Calculated properties

amorphous InGaZnO4 (cooled at 3 K/ps), Zn atom (neighbours O at 1.92, 1.97, 1.97 and 2.12 Å; nearest metal Ga at 2.84 Å; 5.42 Å from the defect) at an O vacancy holding two H (charge +1; as H2; the missing O was bonded to 1 In, 1 Ga and 1 Zn; nearest metals In at 2.1 Å, Zn at 2.4 Å, Zn at 2.9 Å, Ga at 3.0 Å and Ga at 3.2 Å) / r2SCAN (remark: not checked against measurements; a learned potential made the glass; it may ionize in a larger cell; the isotropic part lacks core polarization; this form is never the stable one in HSE06) / isotropic HFCC of ⁶⁷Zn: 12.1 MHz / principal ⁶⁷Zn hyperfine coupling constant of smallest magnitude: 11.6 MHz / ⁶⁷Zn hyperfine principal value (intermediate in magnitude): 11.9 MHz / ⁶⁷Zn hyperfine principal value (largest in magnitude): 12.8 MHz
amorphous multicomponent oxide with In, Ga and Zn cations in a mole ratio of 1:3:6, Zn atom (neighbours O at 2.00, 2.01 and 2.03 Å; nearest metal Zn at 2.83 Å; 2.19 Å from the defect) at an O vacancy holding one H (charge 0; as H on metal; the missing O was bonded to 1 Ga and 3 Zn; nearest metals Zn at 1.8 Å, Ga at 1.9 Å, Zn at 2.2 Å, Zn at 2.7 Å and Zn at 3.5 Å) / HSE06 on r2SCAN geometries (remark: not checked against measurements; a learned potential made the glass; it may ionize in a larger cell; the isotropic part lacks core polarization; this form is never the stable one in HSE06) / isotropic HFCC of ⁶⁷Zn: 143 MHz / principal ⁶⁷Zn hyperfine coupling constant of smallest magnitude: 137 MHz / ⁶⁷Zn hyperfine principal value (intermediate in magnitude): 138 MHz / ⁶⁷Zn hyperfine principal value (largest in magnitude): 152 MHz
amorphous oxide of Ga and Zn in the atomic ratio 1:5, Zn atom (neighbours O at 1.94, 2.01, 2.05 and 2.11 Å; H at 1.73 Å; nearest metal Zn at 2.84 Å; 1.73 Å from the defect) at interstitial H (charge 0; as H on metal; nearest metals Zn at 1.7 Å, Zn at 1.8 Å, Zn at 3.0 Å, Zn at 3.2 Å and Zn at 3.3 Å) / r2SCAN (remark: a learned potential made the glass; the isotropic part lacks core polarization; this form is never the stable one in HSE06) / isotropic HFCC of ⁶⁷Zn: -26.2 MHz / principal ⁶⁷Zn hyperfine coupling constant of smallest magnitude: -11.8 MHz / ⁶⁷Zn hyperfine principal value (intermediate in magnitude): -22.6 MHz / ⁶⁷Zn hyperfine principal value (largest in magnitude): -44.3 MHz
amorphous multicomponent oxide with In, Ga and Zn cations in a mole ratio of 1:1:4, Zn atom (neighbours O at 1.88, 1.91 and 1.93 Å; nearest metal Zn at 2.87 Å; 2.27 Å from the defect) at an O vacancy (charge +1; the missing O was bonded to 4 Zn; nearest metals Zn at 1.9 Å, Zn at 2.1 Å, Zn at 2.3 Å, Zn at 3.1 Å and In at 3.5 Å) / LAK on r2SCAN geometries (remark: not checked against measurements; a learned potential made the glass; the isotropic part lacks core polarization; this form is never the stable one in HSE06) / isotropic HFCC of ⁶⁷Zn: -1.0 MHz / principal ⁶⁷Zn hyperfine coupling constant of smallest magnitude: -2.1 MHz / ⁶⁷Zn hyperfine principal value (intermediate in magnitude): 5.2 MHz / ⁶⁷Zn hyperfine principal value (largest in magnitude): -6.2 MHz